At the DFT-r2SCAN level, O diffusion in bulk Ir (remark: this method missed its lab check) shows a hopping barrier of interstitial O of 2.56 eV.